| crystal | space group | case | method | remark | electron affinity χ [eV] | measured |
|---|---|---|---|---|---|---|
| ordered AlSe<sub>0.5</sub>S<sub>0.5</sub> | P6<sub>3</sub>mc | 2D form, layer count 2 | r2SCAN+rVV10 | - | 4.07 | - |
| Ga2SeS | - | sheet | LDA | doubtful | 4.14 | - |
| tantalum pentoxide(110) slab | Cmmm | t<sub>film</sub> = 11.1 Å | GGA-PBE | - | 3.94 | Ta2O5 (phase not stated): electron affinity = 3.2 eV |
| SnSb2Te4 | R-3m | sheet, 2 layers | GGA-PBE | - | 4.40 | - |
| Bi<sub>5</sub>SbTe<sub>9</sub> | Cm | 2D form, layer count 2 | PBE+D3(BJ) | - | 4.38 | - |
| Ga<sub>4</sub>Te<sub>2</sub>SeS | - | 2D form | GGA-PBEsol | - | 4.26 | - |
| zinc-blende gallium arsenide(110) slab | F-43m | t<sub>film</sub> = 16.0 Å | HSE06@PBE | - | 3.77 | electron affinity = 4.07 eV (single crystal, (110) face, photoelectric threshold minus gap) |
| hexagonal CsMgCl3 | P63/mmc | (11-20) surface, 11.2 Å film | GGA-PBE | - | 2.19 | - |